Calculated properties

| crystal | case | functional | C-H bond length in the transition state (breaking bond) [Å] | H–O distance in the transition state, forming bond [Å] | magnitude of the TS imaginary frequency with the slab atoms held fixed [cm^-1] | net atomic Bader charges summed over the adsorbate in the transition state [e] | ΔZPE‡ (forward) [eV] |
|---|---|---|---|---|---|---|---|
| the reaction Ru(CH2CHCH2)2(cod)* + O* → Ru(CH2CHCH2)(CH2CCH2)(cod)* + OH* on Ru(0001) | cod: 1,5-cyclooctadiene | rev-vdW-DF2 | 1.42 | 1.24 | 1389 | -0.94 | -0.20 |